Computed values

PBE0-D3(BJ)/SMD//B3LYP-D4 gives the oxidation of the Ge-Si bond in the SiGe cluster model GeH(SiH3)F-SiH3 by aqueous peracetic acid (3 further explicit waters, etchant at 1 mol/L, multistep oxidation) (remark: this method missed its lab check) a Gibbs energy of the reactant complex relative to the separated reactants (25 °C) of 22.5 kJ/mol, a Gibbs energy of the first transition state relative to the separated reactants (Si-O forms and 3 H transfers, 25 °C) of 67.9 kJ/mol, a Gibbs energy of the intermediate relative to the separated reactants (with the bond whole, 25 °C) of 70.2 kJ/mol, a Gibbs energy of the second transition state relative to the separated reactants (Ge-O forms, Ge-Si breaks, O-O breaks and H transfer, 25 °C) of 75.5 kJ/mol and a Gibbs energy of the product complex relative to the separated reactants (25 °C) of -413.0 kJ/mol.